{"formula": "AsB3PSb", "sg": "#8", "xc": "r2SCAN", "average electron effective mass [m₀]": 0.29}
{"formula": "RbKSb2S4", "sg": "C2", "xc": "r2SCAN+SOC", "average electron effective mass [m₀]": 0.64}
{"formula": "Cu4S6SiSn", "sg": "#8", "xc": "HSE06", "average electron effective mass [m₀]": 0.25}
{"formula": "Mg6S8Sn", "sg": "#225", "xc": "LDA", "average electron effective mass [m₀]": 0.32}
{"formula": "Cs4PbSb4Sn", "sg": "#23", "xc": "rev-vdW-DF2", "remark": "doubtful: the gap is so narrow that the bands may be inverted", "average electron effective mass [m₀]": 2.01}
{"formula": "Ga4Se3STe2", "sg": "Cm", "xc": "r2SCAN", "average electron effective mass [m₀]": 0.39}
{"formula": "NaRhSe2", "sg": "#164", "xc": "MS2", "average electron effective mass [m₀]": 0.32}
{"formula": "MgCu2SiS4", "sg": "I-42m", "xc": "r2SCAN+D3(BJ)", "average electron effective mass [m₀]": 0.31}
{"formula": "Ba4CaSe5", "sg": "#139", "xc": "r2SCAN", "remark": "doubtful", "average electron effective mass [m₀]": 0.44}
{"formula": "At3La", "sg": "#63", "xc": "HSE06+D3(BJ)", "average electron effective mass [m₀]": 1.17}
{"formula": "AlGaLu2O12W2", "sg": "#147", "xc": "r2SCAN+D3(BJ)-ATM", "average electron effective mass [m₀]": 1.24}
{"formula": "Hg3SSe2TeZn", "sg": "#8", "xc": "HSE06", "average electron effective mass [m₀]": 0.04}
{"formula": "AsRhTi", "sg": "#216", "xc": "PBEsol", "average electron effective mass [m₀]": 0.59}
{"formula": "BaBi2S4", "sg": "Cmcm", "xc": "LDA", "average electron effective mass [m₀]": 0.25}
{"formula": "CsHIORb", "sg": "#8", "xc": "PBEsol", "average electron effective mass [m₀]": 0.36}
{"formula": "BrCd2Cl5Fr2", "sg": "#38", "xc": "PBEsol", "average electron effective mass [m₀]": 0.35}
{"formula": "AgCs5O2Te", "sg": "#123", "xc": "PBEsol", "average electron effective mass [m₀]": 0.49}
{"formula": "CaClCsI3Rb", "sg": "#44", "xc": "PBEsol", "average electron effective mass [m₀]": 0.33}
{"formula": "AgGeO5Ta", "sg": "#15", "xc": "v2-sregTM", "average electron effective mass [m₀]": 0.45}
{"formula": "RbTlPb2Cl6", "sg": "R3", "xc": "LAK", "average electron effective mass [m₀]": 1.09}
{"formula": "CdPb3S3Se", "sg": "R3m", "xc": "r2SCAN", "average electron effective mass [m₀]": 0.67}
{"formula": "Cd2S3SeSn2", "sg": "#160", "xc": "optB88-vdW", "remark": "doubtful: the gap is so narrow that the bands may be inverted", "average electron effective mass [m₀]": 0.19}
{"formula": "AsBSi2", "sg": "#122", "xc": "r2SCAN+SOC", "remark": "doubtful: the gap is so narrow that the bands may be inverted", "average electron effective mass [m₀]": 0.29}
{"formula": "SrAl2S2Se2", "sg": "Cccm", "xc": "r2SCAN", "remark": "doubtful", "average electron effective mass [m₀]": 0.66}
{"formula": "BeLi2Sb2Zn", "sg": "#115", "xc": "r2SCAN", "remark": "doubtful", "average electron effective mass [m₀]": 0.30}
{"formula": "Ba2ClH3", "sg": "#164", "xc": "mBEEF", "average electron effective mass [m₀]": 0.62}
{"formula": "CsRbCaI4", "sg": "I4mm", "xc": "LDA", "average electron effective mass [m₀]": 0.53}
{"formula": "BrCaO6Rh", "sg": "#149", "xc": "LDA", "remark": "doubtful", "average electron effective mass [m₀]": 1.64}
{"formula": "Ge4S2SeTe", "sg": "#8", "xc": "LDA", "remark": "doubtful: the gap is so narrow that the bands may be inverted", "average electron effective mass [m₀]": 0.13}
{"formula": "In2Na2Se3Te", "sg": "#5", "xc": "AK13", "average electron effective mass [m₀]": 0.86}
{"formula": "Cd2Cu4GeS8Si", "sg": "#6", "xc": "PBEsol", "average electron effective mass [m₀]": 0.14}
{"formula": "Ba3Se2Te", "sg": "#164", "xc": "LDA", "average electron effective mass [m₀]": 0.37}